With DFT (PBE), we obtain for CuMo₃ (#166) a calculated bandgap energy of 0.0 eV.
Calculations on BeS₂ (#66) (+4.5% equibiaxial strain in (001)) with SCAN yield a direction-averaged hole mass m_h (harmonic mean) of 0.365 m₀, an energy difference ΔE with respect to the unstrained lattice of 27.23 meV per atom and a mean biaxial stress (tension positive) of 4.231 GPa.
Calculations on Ti₂NbTaSi₄ (#47) with PET-OMat-S (machine-learned potential) yield an enthalpy of formation of -0.4 eV per atom.
With DFT (LDA), we obtain for LuGa₂AlO₆ (#146) an electron band mass of 0.32 m₀.